With rev-vdW-DF2, we obtain for a 0°-aligned GeI2 bilayer with AbC-BcA stacking order (site order: bottom to top, uppercase = anion) (remark: not checked against measurements) an in-plane rigid-layer mode frequency of 11.5 cm-1 and a rigid-layer breathing mode frequency of 24.6 cm-1.
Calculations on a bilayer of GaSe-type In2SSe (Se-In-In-S from the bottom) on GaSe-type In2SSe (S-In-In-Se from the bottom) in AbbA CbbC stacking (sites lettered from the bottom, anions in capitals) with rev-vdW-DF2 (remark: not checked against measurements) yield an in-plane rigid-layer mode frequency of 13.8 cm-1 and a rigid-layer breathing mode frequency of 23.2 cm-1.
Calculations on a bilayer of α-In2Se3-type In2Te3 (fourfold side up) on α-In2Se3-type In2Te3 (fourfold side down) in AbBcA BcAaB stacking (site order: bottom to top, uppercase = anion) with optB86b-vdW (remark: not checked against measurements; a layer's own planes slip at some shifts, so it may keep its form only by symmetry) yield an in-plane rigid-layer mode frequency of 15.1 cm-1 and a rigid-layer breathing mode frequency of 18.6 cm-1.
Calculations on a bilayer of H-MoSeTe (Se-Mo-Te from the bottom) on H-MoSeTe (Te-Mo-Se from the bottom) in AbA BaB stacking (site order: bottom to top, uppercase = anion) with optB86b-vdW (remark: not checked against measurements) yield an in-plane rigid-layer mode frequency of 15.5 cm-1 and a rigid-layer breathing mode frequency of 29.1 cm-1.